bare Cu(111), reaction HfCp2Me2 → Hf(C5H5)Me2* + C5H5* (HfCp2Me2 = bis(cyclopentadienyl)dimethylhafnium), 0.88 nm² cell, gas at 10 Pa by transition-state theory on optB88-vdW//r²SCAN+rVV10 (remark: r2SCAN+rVV10 missed its lab check on sticking probabilities; crowded by its periodic images; the product can fall back, so it assumes a further step that takes 1 s; with estimated vibrations) => log10 of net reaction events per site per second at 150 °C, disregarding competing reactions -9.1, log10 of net reaction events per site per second at 250 °C, disregarding competing reactions -9.4, log10 of net reaction events per site per second at 350 °C, disregarding competing reactions -10.2, log10 of net reaction events per site per second at 450 °C, disregarding competing reactions -10.7
4H-SiC (P63mc), interstitial F next to interstitial O, 4H polytype, charge -1, on the C site with 4 Si at 1.88 to 1.90 Å, atom: O with 1 C at 1.43 Å and 2 Si at 1.63 to 1.91 Å, part of the defect by HSE06 ΔSCF on r²SCAN geometries (remark: such values missed their lab check) => O 1s XPS chemical shift vs. O on the C site (q = +2) -2.69 eV
AlN (wurtzite), Mg content 25% and Sn content 25% of cation sites, zero external stress, random alloy modelled by one Al₂₄Mg₁₂Sn₁₂N₄₈ SQS, no domain walls by LDA (remark: not checked against measurements) => C11 289 GPa, C12 119 GPa, C13 99 GPa, C33 273 GPa, C44 81 GPa
P42/nmc tetragonal Hf₀.₅Zr₀.₅O₂, Y on 12.5% of cation sites, compensating O vacancies on 3.12% of O sites, coherent with the (111) plane of the polar phase at +2% biaxial strain, in its own most stable orientation, one SQS supercell (Hf₁₄Zr₁₄Y₄O₆₂) by r²SCAN (remark: the same calculation in r2SCAN+rVV10 missed its lab check; the tetragonal cell is distorted, and is tetragonal only on average) => mean static k value at fixed strain 29.8, static relative permittivity perpendicular to the film plane, strain held fixed, 4-fold axis inclined about 55° to the normal 24.2, smallest principal component of the clamped static dielectric tensor 22.3, intermediate principal component of the static permittivity tensor (clamped) 28.5, largest principal static εr at constant strain 38.8
GeH₂(OH)–TeGeH₃ + H₃O⁺(aq) (Ge–Te acid hydrolysis, GeTe cluster model), 3 further explicit waters, etchant at 1 mol/L, a second alternative to the lowest path found, direct path with no adduct by r²SCAN-D4/SMD//B3LYP-D4 (remark: this method missed its lab check; the vibrations don't confirm a saddle; probably too high, as the hydronium must stay beside the bond) => activation free energy at 25 °C (largest rise from the reactants or any earlier minimum) 103.9 kJ/mol
AB-type thermal ALD process for TaSi₂ (A = Ta((CH₃)₃CN)(N(CH₃)₂)3, B = SiH₂I₂) on TaSi₂(101̄2) with Si termination, doses: 10 Pa for 2 s then 100 Pa for 10 s, with 5 s purges by a mean-field microkinetic model on optB88-vdW//rev-vdW-DF2 (worse than guessing on published processes) (remark: this model missed its lab check; growth from the precursor alone may be false; the model has no sink for the precursor's carbon, so any that stays limits growth; some by-products' volatility is assumed; saturation is unsure, as dense layers rebuild the surface; no growth of TaSi2, with solid Si3N4 favoured; that may be false, as this functional puts deposition too far uphill; the precursor alone deposits more if its residues can form a compound) => net growth per cycle of silicon at a deposition temperature of 300 °C 0.00 atoms/nm², net growth per cycle of tantalum at a deposition temperature of 300 °C 0.00 atoms/nm², net growth per cycle of silicon at a deposition temperature of 400 °C 0.00 atoms/nm², net growth per cycle of tantalum at a deposition temperature of 400 °C 0.00 atoms/nm²
gas-phase reaction Ni(dmamp)2 + H2 → NiH(dmamp) + Hdmamp, dmamp: 1-dimethylamino-2-methyl-2-propoxo by ωB97M(2)//PBE0-D3(BJ) (remark: not checked against measurements; the saddle lies below the separated products; far from the other functionals; a ground state's spin is unsure; the products need a change of spin; oxidative addition wasn't searched) => ΔH^‡ at 298 K for one step, referenced to isolated reactants 165.3 kJ/mol
gaseous Ni(dmap)2, dmap: 1-dimethylamino-2-propoxide by ωB97M-V//ωB97X-D3(BJ) => spin multiplicity of the ground state 1
gaseous ZnH(NMe2), name: (dimethylamido)hydridozinc by binary-encounter-Bethe (BEB) theory on Hartree-Fock orbitals with an ωB97M-V threshold (remark: not checked against measurements) => Maxwellian-averaged ionization rate coefficient at an electron temperature of 2 eV 5.3e-16 m³/s, Maxwellian-averaged ionization rate coefficient at an electron temperature of 3 eV 3.1e-15 m³/s, Maxwellian-averaged ionization rate coefficient at an electron temperature of 5 eV 1.7e-14 m³/s, Maxwellian-averaged ionization rate coefficient at an electron temperature of 10 eV 7.9e-14 m³/s
t-ZrO₂ (112) slab in vacuum (P42/nmc, 6 cation layers), indices defined for lattice constants 3.6, 3.6, 5.2 Å, nothing adsorbed, not allowed to lower its symmetry by one-shot HSE06 on r²SCAN+rVV10 orbitals and geometries (remark: not checked against measurements; keeps its phase only while its symmetry is held; the k-mesh can miss a band edge) => E_vac − E_CBM(bulk) averaged over both faces 1.23 eV
δ-Al₃Pd₂ by HSE06 (remark: not checked against measurements) => resistivity–mean free path product for transport along a, constant-λ approximation 12.8 ×10⁻¹⁶ Ω m², c-axis ρ₀λ figure of merit in the constant-mean-free-path approximation 19.1 ×10⁻¹⁶ Ω m², product of bulk resistivity and electron mean free path, averaged over current directions, with constant mean free path 14.4 ×10⁻¹⁶ Ω m²
clean β-Si₃N₄(101̄0) surface, etch step *NH + HBr(g) → Br (on 1 Si) + *NH-H (HBr splitting its H-Br bond; once the site has reacted with 1 HBr), cell area 1.32 nm² by HSE06-D3(BJ)//r²SCAN+rVV10 (remark: not checked against measurements; a barrierless path may exist) => reaction barrier measured from the adsorbed initial state 0.07 eV, TS energy relative to isolated reactants -0.47 eV